First-principles data

[PBEsol] MgLaCoAl2 in P4/mmm, neutral Al vacancy, 30-atom cell: near-Fermi-level density of states (DOS, window half-width ≈ 0.4 eV) = 0.544 states/eV per atom
[v2-sregTM] Hf4AuGaN2 in #187, Ge replacing Ga, on 1 of 4 sublattice sites: near-Fermi-level density of states (DOS, window half-width ≈ 0.4 eV) = 0.357 states/eV per atom
[r²SCAN] Si6C5Ge in P-4m2, neutral C-on-Si antisite (site 1 of 3), 48-atom cell (remark: doubtful: the cells may differ in a second way, such as a distortion that only some of them made, so their differences needn't come from the stated change): near-Fermi-level density of states (DOS, window half-width ≈ 0.4 eV) = 0.086 states/eV per atom
[HISS] Ba2MgPd4Sb3 in #115, neutral Pd antisite on the Sb site (4-fold site), simulation box of 30 atoms: near-Fermi-level density of states (DOS, window half-width ≈ 0.4 eV) = 0.397 states/eV per atom
[HSE06] Nb3Mo3PtAl in #146, neutral Mo antisite on the Nb site, simulation box of 32 atoms: near-Fermi-level density of states (DOS, window half-width ≈ 0.4 eV) = 0.839 states/eV per atom
[r²SCAN] Ag2V3S6Te in #189: near-Fermi-level density of states (DOS, window half-width ≈ 0.4 eV) = 0.433 states/eV per atom
[HISS] Y2IrNi3As4 in #115: near-Fermi-level density of states (DOS, window half-width ≈ 0.4 eV) = 0.307 states/eV per atom
[PBEsol] Pt4Cu5Ge in P-1, neutral Pt vacancy (next to 7 Cu, 2 Ge and 3 Pt), 30-atom cell: near-Fermi-level density of states (DOS, window half-width ≈ 0.4 eV) = 0.353 states/eV per atom
[r²SCAN] ZrVMn4 in #216 (remark: doubtful): near-Fermi-level density of states (DOS, window half-width ≈ 0.4 eV) = 0.817 states/eV per atom, spin polarization ratio near the Fermi energy = 13.78 %, highest spin moment of any atom = 2.486 Bohr magnetons
[vdW-DF-cx] NiAu4Cu2 in #139, neutral Ni vacancy, simulation box of 28 atoms (remark: doubtful: the average over energy may be far from the value at the Fermi level itself, and can even change the other way): near-Fermi-level density of states (DOS, window half-width ≈ 0.4 eV) = 0.432 states/eV per atom
[PBEsol] Co7IrGe8 in #146: near-Fermi-level density of states (DOS, window half-width ≈ 0.4 eV) = 0.593 states/eV per atom, formation energy referenced to the P213 phases of CoGe and IrGe = 4.061 meV per atom
[PBEsol] HfAuAl in #194, neutral Hf vacancy, simulation box of 36 atoms: near-Fermi-level density of states (DOS, window half-width ≈ 0.4 eV) = 0.537 states/eV per atom